Calculated properties

B1 ZrN, S substituting for Zr | GGA-PBEsol (remark: not checked against measurements) | Ω_rel: 5.6 Å^3 | lower bound over defect orientations of the formation energy change per unit tensile biaxial strain in the (001) plane: -157 meV/% | max. slope of formation energy vs. (001) in-plane biaxial tensile strain across orientational variants of the defect: -139 meV/% | dE_f/dε for uniaxial stress ∥ [100] (ε > 0 in tension, min. over orientations): -73 meV/% | strain derivative of the defect formation energy for uniaxial stress along [100] (tensile strain positive), maximum over defect orientations: -58 meV/%
monoclinic HfO2, In–Ta complex (In_Hf–Ta_Hf), charge-state-specific ground-state geometry | HSE (remark: not checked against measurements) | Ω_rel for q = +1 with EF at the valence-band maximum: 0.1 Å^3 | relaxation volume ΔV_rel of the +1 charge state, Fermi energy at the conduction band edge: 0.2 Å^3
GaP, Te substituting for P, charge-state-specific ground-state geometry | HSE (remark: not checked against measurements) | Ω_rel for q = +1 with EF at the valence-band maximum: 16.3 Å^3 | relaxation volume ΔV_rel of the +1 charge state, Fermi energy at the conduction band edge: 13.0 Å^3 | ∂E^f/∂ε_biax, (001) plane, tensile ε > 0, q = +1, EF = VBM: -102 meV/% | first derivative of the defect formation energy with respect to tensile strain, [110] uniaxial stress, q = +1, Fermi level pinned at the top of the valence band: -50 meV/%
AlN, Zn–Zn complex (Zn_Al–Zn_Al), charge-state-specific ground-state geometry | HSE (remark: not checked against measurements) | relaxation volume of the defect with charge 0: 8.4 Å^3 | slope of the defect formation energy versus biaxial strain in the (001) plane (tensile positive) for charge state 0: -265 meV/% | rate of change of the formation energy with uniaxial-stress tensile strain along [100], q = 0, lowest value over orientations: -100 meV/% | rate of change of the formation energy with uniaxial-stress tensile strain along [100], q = 0, highest value over orientations: -91 meV/%
alpha-quartz SiO2 (space group P3221), Hf on Si's site next to interstitial Cu, in its lowest form at each charge | DD-r2SCAN (remark: not checked against measurements) | Ω_rel for q = +2 with EF at the valence-band maximum: 15.6 Å^3 | relaxation volume ΔV_rel of the +2 charge state, Fermi energy at the conduction band edge: 56.9 Å^3
ZnO, Ir substituting for Zn, charge-state-specific ground-state geometry | r²SCAN (remark: not checked against measurements) | Ω_rel for q = +3 with EF at the valence-band maximum: 17.8 Å^3 | relaxation volume ΔV_rel of the +3 charge state, Fermi energy at the conduction band edge: 22.7 Å^3 | ∂E^f/∂ε_biax, (001) plane, tensile ε > 0, q = +3, EF = VBM: -245 meV/% | first derivative of the defect formation energy with respect to tensile strain, [100] uniaxial stress, q = +3, Fermi level pinned at the top of the valence band: -65 meV/%
Si, Ga–Te complex (Ga_Si–Te_Si), charge-state-specific ground-state geometry | DD-r2SCAN | relaxation volume of the defect with charge 0: 14.2 Å^3 | slope of the defect formation energy versus biaxial strain in the (001) plane (tensile positive) for charge state 0: -111 meV/% | rate of change of the formation energy with uniaxial-stress tensile strain along [110], q = 0, lowest value over orientations: -68 meV/% | rate of change of the formation energy with uniaxial-stress tensile strain along [110], q = 0, highest value over orientations: -37 meV/%
GaAs, Cu–S complex (Cu_Ga–S_As), charge-state-specific ground-state geometry | DD-r2SCAN | relaxation volume of the defect with charge 0: -9.4 Å^3 | (dE_f/dε_∥)_min over orientations, (001) biaxial strain, tension positive, q = 0: 42 meV/% | maximum dE_f/dε over defect orientations for biaxial tensile strain in the (001) plane, charge state 0: 67 meV/% | rate of change of the formation energy with uniaxial-stress tensile strain along [110], q = 0, lowest value over orientations: 12 meV/% | rate of change of the formation energy with uniaxial-stress tensile strain along [110], q = 0, highest value over orientations: 54 meV/%
HfSiO4 (space group I41/amd, no. 141), F–Si complex (F_O–Si_Hf), charge-state-specific ground-state geometry | HSE (remark: not checked against measurements) | Ω_rel for q = -1 with EF at the valence-band maximum: 9.0 Å^3 | relaxation volume ΔV_rel of the -1 charge state, Fermi energy at the conduction band edge: 5.0 Å^3 | ∂E^f/∂ε_biax, (001) plane, tensile ε > 0, q = -1, EF = VBM: -141 meV/% | lowest slope of formation energy vs. tensile strain among defect orientations, uniaxial stress along [100], charge -1, Fermi level at the valence band maximum: -74 meV/% | maximum strain derivative of the defect formation energy over orientations, uniaxial tension along [100], charge state -1, Fermi level at the VBM: -60 meV/%
alpha-Al2O3 (space group R-3c, no. 167), Fe interstitial, charge-state-specific ground-state geometry | HSE (remark: the spin is unsure; not checked against measurements) | Ω_rel for q = +2 with EF at the valence-band maximum: 9.9 Å^3 | relaxation volume ΔV_rel of the +2 charge state, Fermi energy at the conduction band edge: 26.3 Å^3 | ∂E^f/∂ε_biax, (001) plane, tensile ε > 0, q = +2, EF = VBM: 46 meV/% | first derivative of the defect formation energy with respect to tensile strain, [100] uniaxial stress, q = +2, Fermi level pinned at the top of the valence band: 16 meV/%
β-Ga2O3 (space group C2/m), Be on Ga's site next to Ti on Ga's site, in its lowest form at each charge | DD-r2SCAN (remark: not checked against measurements) | Ω_rel for q = -1 with EF at the valence-band maximum: -3.3 Å^3 | relaxation volume ΔV_rel of the -1 charge state, Fermi energy at the conduction band edge: -10.5 Å^3
zinc-blende ZnS (space group F-43m, no. 216), Ag–vacancy complex (Ag_Zn–V_Zn), charge-state-specific ground-state geometry | HSE (remark: not checked against measurements) | Ω_rel for q = -1 with EF at the valence-band maximum: 4.9 Å^3 | relaxation volume ΔV_rel of the -1 charge state, Fermi energy at the conduction band edge: -5.2 Å^3 | lowest (most negative or least positive) strain derivative of the formation energy among defect orientations, (001) biaxial tension, charge state -1, Fermi level at the valence band maximum: -52 meV/% | (dE_f/dε_∥)_max over orientations, (001) biaxial strain, tension positive, q = -1, EF = E_VBM: 49 meV/% | lowest slope of formation energy vs. tensile strain among defect orientations, uniaxial stress along [110], charge -1, Fermi level at the valence band maximum: -38 meV/% | maximum strain derivative of the defect formation energy over orientations, uniaxial tension along [110], charge state -1, Fermi level at the VBM: 64 meV/%